First-principles data

crystal	symmetry	case	functional	remark	result
Dy2O3 (dysprosia)	Ia-3	-	LDA	-	Wulff-averaged surface energy 1.19 J/m2; particle flatness (Wulff model) 1; elongation of the equilibrium crystal shape 1; equilibrium morphology sphericity 0.85; formation energy ΔEf for a 5 nm crystallite -3.782 eV atom⁻¹
Rb2PtTeO5	P2_1/m	-	r²SCAN	-	Wulff-averaged surface energy 0.31 J/m2; fractional area of the dominant set of symmetry-equivalent faces on the Wulff polyhedron 47 %; particle flatness (Wulff model) 2.32; formation energy ΔEf for a 5 nm crystallite -1.179 eV atom⁻¹
Ba2Ca2Ni13	R-3m	-	r²SCAN	-	Wulff-averaged surface energy 0.30 J/m2; fractional area of the dominant set of symmetry-equivalent faces on the Wulff polyhedron 83 %; particle flatness (Wulff model) 9.31; elongation of the equilibrium crystal shape 1; equilibrium morphology sphericity 0.46
sillenite Bi12BO20	-	-	r²SCAN	-	Wulff-averaged surface energy 0.46 J/m2; particle flatness (Wulff model) 1; elongation of the equilibrium crystal shape 1; equilibrium morphology sphericity 0.96; formation energy ΔEf for a 5 nm crystallite -1.280 eV atom⁻¹
LiTaW3S8	P6_3/mmc	face: (0 0 1)	r²SCAN	-	Wulff-averaged surface energy 0.42 J/m2; particle flatness (Wulff model) 6.3; elongation of the equilibrium crystal shape 1; equilibrium morphology sphericity 0.56; formation energy ΔEf for a 5 nm crystallite -0.976 eV atom⁻¹
U3Cu3Sn4	I-43d	face: (1 0 0)	r²SCAN	-	Wulff-averaged surface energy 1.23 J/m2; particle flatness (Wulff model) 1; elongation of the equilibrium crystal shape 1; equilibrium morphology sphericity 0.99; formation energy ΔEf for a 5 nm crystallite -0.044 eV atom⁻¹; relative area of the {100} form in the equilibrium morphology 4 %
Sr2Pt2Al	Immm	-	PBEsol	-	Wulff-averaged surface energy 0.82 J/m2; fractional area of the dominant set of symmetry-equivalent faces on the Wulff polyhedron 32 %; particle flatness (Wulff model) 1.34; elongation of the equilibrium crystal shape 1.06; equilibrium morphology sphericity 0.93; formation energy ΔEf for a 5 nm crystallite -0.685 eV atom⁻¹
Ti4Si2Te	Cmce	-	r²SCAN	-	Wulff-averaged surface energy 0.69 J/m2; fractional area of the dominant set of symmetry-equivalent faces on the Wulff polyhedron 74 %; particle flatness (Wulff model) 4.98; elongation of the equilibrium crystal shape 1; equilibrium morphology sphericity 0.61; formation energy ΔEf for a 5 nm crystallite -0.652 eV atom⁻¹
Na2YRu4P4	I4/mmm	face: (0 0 1)	r²SCAN	-	Wulff-averaged surface energy 0.66 J/m2; fractional area of the dominant set of symmetry-equivalent faces on the Wulff polyhedron 65 %; particle flatness (Wulff model) 4.27; elongation of the equilibrium crystal shape 1; equilibrium morphology sphericity 0.67; formation energy ΔEf for a 5 nm crystallite -0.742 eV atom⁻¹
RbY7Te20	C2/c	-	r2SCAN+rVV10	-	Wulff-averaged surface energy 0.33 J/m2; particle flatness (Wulff model) 2.6
rutile vanadium dioxide	P4_2/mnm	face: (0 0 1)	r²SCAN	-	Wulff-averaged surface energy 0.45 J/m2; fractional area of the dominant set of symmetry-equivalent faces on the Wulff polyhedron 78 %; particle flatness (Wulff model) 1; elongation of the equilibrium crystal shape 3.02; equilibrium morphology sphericity 0.76; formation energy ΔEf for a 5 nm crystallite -2.581 eV atom⁻¹
Hf5In2B8	P-6m2	-	r²SCAN	-	Wulff-averaged surface energy 0.98 J/m2; fractional area of the dominant set of symmetry-equivalent faces on the Wulff polyhedron 74 %; particle flatness (Wulff model) 5.48; elongation of the equilibrium crystal shape 1; equilibrium morphology sphericity 0.59; formation energy ΔEf for a 5 nm crystallite -0.726 eV atom⁻¹
CsGd2Ru8Si4As4	P4/mmm	-	r²SCAN	-	Wulff-averaged surface energy 0.43 J/m2; fractional area of the dominant set of symmetry-equivalent faces on the Wulff polyhedron 80 %; particle flatness (Wulff model) 8.06; elongation of the equilibrium crystal shape 1; equilibrium morphology sphericity 0.50
Mg2VRh4Al	Fd-3m	face: (1 1 1)	r²SCAN	-	Wulff-averaged surface energy 2.02 J/m2; particle flatness (Wulff model) 1; elongation of the equilibrium crystal shape 1; equilibrium morphology sphericity 0.94; formation energy ΔEf for a 5 nm crystallite -0.474 eV atom⁻¹; relative area of the {111} form in the equilibrium morphology 4 %
LiV3O4	Pm-3m	-	r²SCAN	-	Wulff-averaged surface energy 1.26 J/m2; particle flatness (Wulff model) 1; elongation of the equilibrium crystal shape 1; formation energy ΔEf for a 5 nm crystallite -2.284 eV atom⁻¹
CaRuSi	P4/nmm	-	r²SCAN	-	Wulff-averaged surface energy 0.86 J/m2; fractional area of the dominant set of symmetry-equivalent faces on the Wulff polyhedron 62 %; particle flatness (Wulff model) 3.19; elongation of the equilibrium crystal shape 1; equilibrium morphology sphericity 0.72; formation energy ΔEf for a 5 nm crystallite -0.542 eV atom⁻¹
Zr3TlC2Sb	P3m1	-	r²SCAN	-	Wulff-averaged surface energy 0.67 J/m2; fractional area of the dominant set of symmetry-equivalent faces on the Wulff polyhedron 63 %; particle flatness (Wulff model) 3.65; elongation of the equilibrium crystal shape 1; formation energy ΔEf for a 5 nm crystallite -0.596 eV atom⁻¹
AcRh	P63/mmc	-	r²SCAN	-	Wulff-averaged surface energy 1.03 J/m2; fractional area of the dominant set of symmetry-equivalent faces on the Wulff polyhedron 25 %; particle flatness (Wulff model) 1; elongation of the equilibrium crystal shape 1.07; equilibrium morphology sphericity 0.96; formation energy ΔEf for a 5 nm crystallite -0.530 eV atom⁻¹
Bi2Mg4O9	P-3c1	-	PBEsol	-	Wulff-averaged surface energy 1.28 J/m2; fractional area of the dominant set of symmetry-equivalent faces on the Wulff polyhedron 35 %; particle flatness (Wulff model) 1.07; elongation of the equilibrium crystal shape 1; equilibrium morphology sphericity 0.95; formation energy ΔEf for a 5 nm crystallite -1.795 eV atom⁻¹
NaCuIn2S4	I-42m	face: (0 0 1)	r2SCAN+rVV10	with most of the surface rearranged	Wulff-averaged surface energy 0.57 J/m2; particle flatness (Wulff model) 1.28; elongation of the equilibrium crystal shape 1; equilibrium morphology sphericity 0.91; formation energy ΔEf for a 5 nm crystallite -0.704 eV atom⁻¹; relative area of the {001} form in the equilibrium morphology 11 %
orthorhombic perovskite SRO	-	-	r²SCAN	-	Wulff-averaged surface energy 1.09 J/m2; elongation of the equilibrium crystal shape 1.06; formation energy ΔEf for a 5 nm crystallite -1.911 eV atom⁻¹
BeV2O6	I4_1/acd	-	PBEsol	-	Wulff-averaged surface energy 0.39 J/m2; fractional area of the dominant set of symmetry-equivalent faces on the Wulff polyhedron 69 %; particle flatness (Wulff model) 1; elongation of the equilibrium crystal shape 1.11; equilibrium morphology sphericity 0.80; formation energy ΔEf for a 5 nm crystallite -2.377 eV atom⁻¹
HfTa2WPbB4	Immm	-	r²SCAN	-	Wulff-averaged surface energy 0.51 J/m2; fractional area of the dominant set of symmetry-equivalent faces on the Wulff polyhedron 85 %; particle flatness (Wulff model) 10.15; elongation of the equilibrium crystal shape 1.14; equilibrium morphology sphericity 0.42
AgNiO2 (silver nickelate)	P1	-	r²SCAN	-	Wulff-averaged surface energy 0.54 J/m2; fractional area of the dominant set of symmetry-equivalent faces on the Wulff polyhedron 58 %; particle flatness (Wulff model) 2.5
RbMg6(BF4)F12	C2/m	-	r²SCAN	-	Wulff-averaged surface energy 0.22 J/m2; fractional area of the dominant set of symmetry-equivalent faces on the Wulff polyhedron 75 %; particle flatness (Wulff model) 4.99; elongation of the equilibrium crystal shape 1.29; formation energy ΔEf for a 5 nm crystallite -3.614 eV atom⁻¹
CsTi3Pb2Bi3	P-3m1	-	r2SCAN+rVV10	-	Wulff-averaged surface energy 0.50 J/m2; fractional area of the dominant set of symmetry-equivalent faces on the Wulff polyhedron 47 %; particle flatness (Wulff model) 2.38; elongation of the equilibrium crystal shape 1; equilibrium morphology sphericity 0.82; formation energy ΔEf for a 5 nm crystallite -0.159 eV atom⁻¹
SrMgTaN3	Cmcm	-	r²SCAN	-	Wulff-averaged surface energy 1.09 J/m2; fractional area of the dominant set of symmetry-equivalent faces on the Wulff polyhedron 44 %; particle flatness (Wulff model) 1.49; elongation of the equilibrium crystal shape 1.23; equilibrium morphology sphericity 0.82; formation energy ΔEf for a 5 nm crystallite -1.192 eV atom⁻¹
Ti9Hg2B16	P-3m1	-	r²SCAN	-	Wulff-averaged surface energy 1.83 J/m2; fractional area of the dominant set of symmetry-equivalent faces on the Wulff polyhedron 60 %; particle flatness (Wulff model) 3.55; elongation of the equilibrium crystal shape 1; equilibrium morphology sphericity 0.72; formation energy ΔEf for a 5 nm crystallite -0.807 eV atom⁻¹
Sc2Hf2GeSe8	C2/m	-	r²SCAN	-	Wulff-averaged surface energy 0.22 J/m2; fractional area of the dominant set of symmetry-equivalent faces on the Wulff polyhedron 67 %; particle flatness (Wulff model) 4.39; elongation of the equilibrium crystal shape 1.02; equilibrium morphology sphericity 0.64; formation energy ΔEf for a 5 nm crystallite -1.409 eV atom⁻¹
MgF2 (magnesium fluoride)	P2/m	-	r2SCAN+rVV10	-	Wulff-averaged surface energy 0.59 J/m2; fractional area of the dominant set of symmetry-equivalent faces on the Wulff polyhedron 31 %; particle flatness (Wulff model) 2.15; elongation of the equilibrium crystal shape 1; equilibrium morphology sphericity 0.83; formation energy ΔEf for a 5 nm crystallite -3.706 eV atom⁻¹
Ta3CdP2S2	P-62m	-	r²SCAN	-	Wulff-averaged surface energy 0.68 J/m2; fractional area of the dominant set of symmetry-equivalent faces on the Wulff polyhedron 73 %; particle flatness (Wulff model) 4.99; elongation of the equilibrium crystal shape 1; equilibrium morphology sphericity 0.61; formation energy ΔEf for a 5 nm crystallite -0.835 eV atom⁻¹
YCuO2	P6_3/mmc	face: (1 0 12)	r2SCAN+U	-	Wulff-averaged surface energy 1.03 J/m2; particle flatness (Wulff model) 1; elongation of the equilibrium crystal shape 1.66; formation energy ΔEf for a 5 nm crystallite -2.540 eV atom⁻¹